Calculated properties

## argutite (GeO2), N_O, charge +2, spin 1/2, about C1 symmetry
DD-PBE0 on HSE06 geometries results
remark: this charge is never the stable one
net spin on all the Ge atoms: 0.00 electrons
net spin on all the N atoms: 0.79 electrons
net spin on all the O atoms: 0.21 electrons

## diamond cubic Si in Fd-3m, Si_i-Ge_Si, charge +1, spin 1/2, about Cs symmetry
HSE06 results
remark: this charge is never the stable one
net spin on all the Ge atoms: 0.02 electrons
net spin on all the Si atoms: 0.98 electrons

## zincblende Si0.5Ge0.5, V_Ge, an ordered alloy, charge -1, spin 1/2, about Cs symmetry
r²SCAN on HSE06 geometries results
remark: a lower, rearranged state exists; the state is in doubt; the ground state is unsure
net spin on all the Ge atoms: 0.30 electrons
net spin on all the Si atoms: 0.70 electrons

## low quartz (O2Si), V_O-Ge_Si, charge -1, spin 1/2, about C1 symmetry
DD-PBE0 on HSE06 geometries results
remark: a lower, rearranged state exists
net spin on all the Ge atoms: 0.35 electrons
net spin on all the O atoms: 0.29 electrons
net spin on all the Si atoms: 0.36 electrons

## cubic In2O3, N_O-Ge_In, charge +1, spin 1/2, on the In site with 6 O at a mean 2.18 Å, about C1 symmetry
DD-PBE0 on HSE06 geometries results
remark: this charge is never the stable one
net spin on all the Ge atoms: -0.01 electrons
net spin on all the In atoms: 0.00 electrons
net spin on all the N atoms: 0.83 electrons
net spin on all the O atoms: 0.18 electrons